Computed values

HSE06 on r2SCAN geometries run on Si(111), with one H on each top Si atom, then modified (H replaced by Br: 0.9 per nm²), recoil ejection of Br from the surface, kick along the outward normal to the Br atom, which has 1 Br-Si bond to the surface and is outermost, 1.15 nm² cell at 0 K (remark: the same calculation in r2SCAN missed its lab check on differences between elements' cohesive energies) finished: ΔE for removal of neutral Br to infinity (all atoms frozen) = 3.63 eV